First-principles data

wurtzite AlN [P63mc], (10-10) surface, 8.0 Å film by HSE06@PBE → theoretical direct gap Eg,dir 3.938 eV; vs expt.: bulk AlN (wurtzite, P63mc): band gap 6.2 eV (298 K)